DFT-r2SCAN gives Ni11OsP4 (nickel osmium phosphide) (P1, triclinic) a shear modulus of 49 GPa and a Young's modulus of 138 GPa. DFT-r2SCAN predicts that the (100) facet of ScZrCo2Si2 (scandium zirconium cobalt silicide) (P2_1/m, monoclinic) has a surface energy of 2.06 J/m2. HSE06, with the vacuum from r2SCAN+rVV10 predicts that the (001) facet of TlNbF8 (thallium niobium fluoride) (P-1, triclinic) has an ionisation energy by HSE06 of 11.38 eV and an electron affinity by HSE06 at the most stable face of 6.82 eV. r2SCAN+rVV10 gives Ti(NO3)4 (P21/c) a bulk modulus of 13 GPa.